LMBJ run on Ta2O5 [No. 2] finished: electron band mass = 1.00 m_e
DFT-LDA run on Cs2CoSeSF [No. 8] (remark: doubtful) finished: electron band mass = 0.83 m_e
HSE06 hybrid DFT run on Rb3TcO4 [No. 121], +2% strain along the [100] axis, no transverse cell relaxation finished: electron band mass = 1.47 m_e
HSEsol run on Ag3CrH6 [No. 12] (remark: doubtful) finished: electron band mass = 0.27 m_e